DFT results

* PdSr₂ (001) surface (Pnma, No. 62), film 4.8 angstroms in thickness: DFT-LDA work function Φ 1.16 eV
* PuTa2Rh9 (P-3m1): DFT (PBEsol) total magnetic moment per atom 0.26 Bohr magnetons per atom
* Hf4Co7Ge6 (Im-3m), V substituting for Co (6-fold site), 7.14% V: HSE06 hybrid DFT density of states within about 0.4 eV of the Fermi energy 0.300 states/eV per atom
* C₃Nb₂Ta₂ (112̄0) surface (R3̄m, No. 166), film 7.8 angstroms in thickness: DFT (PBEsol) surface energy 3.63 J/m2
* RbSc₅Se₄Te₄ (Cm, No. 8): SOGGA (remark: doubtful: it includes the strain energy of another functional's geometry) energy relative to the composition-weighted average of RbSc₅Te₈ and RbSc₅Se₈ in their C2/m forms 11.66 meV atom⁻¹
* Ba₆CuNi (P3̄1c, No. 163), cobalt incorporated on the nickel sublattice (CoNi), 1 out of 4: DFT (PBEsol) ΔE_sub 0.83 eV
* Sr3PdCu (P21/m): SevenNet-0 (machine-learned potential) (remark: without LO-TO splitting) maximum zone-center phonon frequency (no LO-TO splitting) 140 cm-1
* LaNiO₂ (P4/mmm, No. 123), scandium incorporated on the nickel sublattice (ScNi), 1 out of 8: r2SCAN meta-GGA a 3.982 Å, c 3.384 Å, average of the 4 shortest interatomic distances from the doping site 2.016 Å, relative change in volume per atom 2.065 %
* InGeTe3 (P21/m), (100) surface, 11.1 Å film: optB86b-vdW (remark: doubtful: it includes the strain energy of another functional's geometry) surface energy 0.26 J/m2
* Al₄MnPd₃ (P4/mmm, No. 123): DFT (PBEsol) bulk modulus K 166 GPa
* Ga2PAs (P21/m), (010) surface, 13.7 Å film: HSE06 hybrid DFT surface energy 0.79 J/m2
* Ca4MgAg (P4/mmm), In substituting for Mg, 11.1% In: r2SCAN+D3(BJ) density of states within about 0.4 eV of the Fermi energy 0.820 states/eV per atom